Calculated properties

Within RPBE on r²SCAN geometries, Al on Hf's site in amorphous Hf41Si11N48 (mean over sites) (remark: not checked against measurements; a learned potential made the glass; some hops differ from the host atom's; some hops end in hardly any well; sites were chosen for an easy hop of the host's atom) is found to have a vacancy-hop activation energy relative to Hf self-diffusion (migration barrier difference minus binding energy) of -0.93 eV.